Calculated properties

Task: estimate the r2SCAN+rVV10 result for the reaction Mo(cht)(CO)3 → Mo(cht)(CO)2* + CO* (Mo(cht)(CO)3 = tricarbonyl(cycloheptatriene)molybdenum) at a full inhibitor layer of pyridine (bound by pyridine → C5H4N* + ½ H2; 4.6 per nm²) on bare Mo(110) (1.54 nm² cell) (remark: not checked against measurements; a spectator ligand has slipped on or left its metal; the inhibitors move aside, over an unknown barrier).
Answer: reaction energy (from the separated reactants to the adsorbed products) -1.03 eV

Q: What does rev-vdW-DF2//r2SCAN+rVV10 give for the reaction CoCp(CO)2 → C7H4CoO2* + H* (by C-H scission; CoCp(CO)2 = dicarbonyl(cyclopentadienyl)cobalt) on clean Ru(0001) (simulation cell cross-section 1.01 nm²) (remark: not checked against measurements)?
A: The reaction energy (from the separated reactants to the adsorbed products) is -3.26 eV.

Q: What does ωB97M-V//r2SCAN+rVV10 with a CCSD(T) cluster correction give for the reaction O-GaEt2* → O-GaHEt* + CH2=CH2 (β-hydride elimination; following O-H* + GaEt3 → O-GaEt2* + C2H6; the grafted Ga is bonded to one O and one OH of the surface) on α-cristobalite SiO2(101) with 4.9 single silanols per nm² (1.63 nm² cell) (remark: not checked against measurements)?
A: The reaction energy (to the separated products) is 1.78 eV, the reaction energy (to the adsorbed products, before desorption) is 1.33 eV and the desorption energy of the gaseous product is 0.44 eV.

Task: estimate the RPBE//rev-vdW-DF2 result for the reaction Al(N(CH3)2)(CH3)* → Al(CH3)* + N(CH3)2* on W(110) (remark: this method puts whole depositions too far uphill).
Answer: reaction energy (each species adsorbed separately) -0.22 eV

Task: estimate the rev-vdW-DF2 result for CH2* dissociation to CH* + H* on C/Ir(111) with 3.9 C atoms/nm² (cell cross-section 1.03 nm^2) (remark: not checked against measurements; an adsorbed state may be short-lived; the layer rearranges into a lower form than its reference; the search may have missed a lower arrangement of the layer).
Answer: reaction energy (each species adsorbed separately) -0.43 eV

Task: estimate the rev-vdW-DF2//r2SCAN+rVV10 result for the reaction Si-H* + HfCp(OMe)3 → Si-Hf(C5H5)(OMe)2* + MeOH (HfCp(OMe)3 = (cyclopentadienyl)trimethoxohafnium) on Si(100)-(2×1) with H-Si-Si-H surface dimers (one H per dimer atom) (simulation cell cross-section 1.18 nm²) (remark: not checked against measurements).
Answer: reaction energy (from the separated reactants to the adsorbed products) 0.26 eV, reaction energy (from the separated reactants to the separated products) 0.54 eV and desorption energy of the gaseous product 0.28 eV